Calculated properties

Q: What does harmonic transition-state theory on RPBE//rev-vdW-DF2 give for the elementary step cyclo[CH2CH2CH2CHCH]* → cyclo[CH2CH2CHCHCH]* + H* on the Co(0001) surface?
A: The log10 of the reverse reaction rate per site in s⁻¹ at unit coverages and 300 °C is 8.8 and the base-10 logarithm of the reactive sticking coefficient at 300 °C is -10.9.

Task: estimate the DFT (r2SCAN) result for V_O in monoclinic hafnium(IV) oxide (space group P21/c, #14) (most stable geometry for each charge state) (remark: the supercell may bias an open shell's anisotropy; not checked against measurements).
Answer: algebraically smallest eigenvalue of Pij, the elastic dipole tensor, in the +1 charge state with EF at the valence-band edge (positive if the crystal expands) -4.1 eV, intermediate principal component of the defect elastic dipole in charge state +1, Fermi energy at the valence-band maximum, positive for a defect that expands the host -1.6 eV and largest eigenvalue of the defect force-dipole tensor at charge +1, with the Fermi level at the valence band edge (positive when the defect expands the lattice) 0.1 eV

Q: What does DFT-PBEsol give for the band of the antisymmetric C-H stretch of CH3 bonded to In (4 modes per cell) at the reacting site after the step O-H* + InMe3 → O-InMe2* + CH4 on α-cristobalite SiO2(101) slab bearing 4.9 single silanols (≡Si-OH) per square nanometer of surface (1.6 nm² surface cell) (remark: the product may have lower forms)?
A: The mean bond distance of the stretching bonds is 1.100 angstrom.

Task: estimate the G₀W₀@r²SCAN + r²SCAN relaxation energies result for vanadium (V, which isn't a vacancy) on Al's site in α-Al2O3 (space group R-3c) (remark: less sure for a partly filled d or f shell; the host's gap may be too narrow; not converged with the cell's size; not checked against measurements).
Answer: (+2/+1) double donor level above the valence band 2.31 eV

Task: estimate the r²SCAN+rVV10 result for single-atom Ca on a suspended graphene sheet with a 4N-substituted divacancy rim (TS for passing through the sheet).
Answer: perpendicular distance from the mid-plane of the sheet 0.00 angstrom, atoms-in-molecules (AIM) charge on Ca 1.55 e, Hirshfeld moment on Ca 0.00 μ_B, total spin magnetic moment 0 μ_B, nearest-neighbour Ca–N distance 2.14 angstrom and nearest-neighbour Ca–C distance 2.68 angstrom

Task: estimate the PBEsol ΔSCF on r²SCAN+rVV10 geometries result for a surface W atom (bonded to 10 W, and to C and S of the adsorbate; 0.1 Å above the adsorbate-free surface's top heavy atom) beside reacted thiophene (split into C4H4 (on W) and S (on W)) on adsorbate-free W (110) facet (coverage 0.88 × 10¹⁴ cm⁻²) (remark: its lab check passed, but had no case like this; other products may be lower).
Answer: W 4f7/2 binding energy (referenced to the Fermi level, calibrated to one measured line) 31.31 eV and W 4f7/2 CLS relative to the substrate component -0.08 eV

Q: What does HSE06 ΔSCF give for an As atom (bonded to 4 Ga at 2.38 to 2.44 Å; 2.2 Å into the GaAs from the interface) in a stack of HfO2 on Ga-terminated GaAs(001) (remark: atoms' shifts narrowly missed their lab check; one small model of the interface)?
A: The As 3d core-level shift with respect to the mean binding energy in the GaAs interior is -0.22 eV.

Q: What does ωB97M-V//ωB97X-D3(BJ) give for the loss of I⁻ from RuO2I2 on gas-phase electron attachment to leave neutral RuO2I (remark: not checked against measurements)?
A: The Eth (thermochemical, 0 K) is -1.51 eV.

Task: estimate the r²SCAN+rVV10 result for rutile TiO2 with 2 Sc for Ti and 1 O vacancy in 8 formula units (lowest arrangement found, (101) film clamped to the lattice of IrO2, space group P1) (remark: not checked against measurements).
Answer: strain energy referenced to the fully relaxed, stress-free cell 35.8 meV per formula unit, mean in-plane stress (positive for tension) -7.5 GPa, in-plane film strain due to the basal lattice mismatch (positive if tensile) -3.52 % and in-plane strain imposed via lattice parameter c (positive = tensile) 3.47 %

Q: What does DFT (r2SCAN) give for one H atom captured by the Si monovacancy in RhSi (rhodium monosilicide) (space group Pnma, #62) (H adjacent to 3 Rh)?
A: The shortest H-Rh interatomic distance is 1.79 angstrom and the distance from H to the nearest ideal Si lattice site (vacant) is 1.09 angstrom.

Task: estimate the DFT (r2SCAN) result for N_i in Ir (iridium) (space group Fm-3m, #225) (lowest-energy site, N coordinated by 4 Ir, N from NH3 with H2 released) (remark: this method missed its lab check on heats of solution).
Answer: dissolution energy neglecting zero-point vibrations 3.94 eV and dissolution energy including zero-point vibrational energy 3.56 eV

Task: estimate the r²SCAN + Boltzmann transport with a constant mean free path result for Be2Zr (space group P6/mmm, #191) (after r2SCAN structural relaxation) (remark: this method missed its lab check; the lattice has imaginary phonons at 295 K in one or more functionals).
Answer: apparent carrier conc. n_Hall at 295 K (from magnitude of avg. RH) 4.33 ×10²² cm⁻³ and ratio of Hall mobility to mean free path (in nm) at 295 K 1.48 cm²/(V s)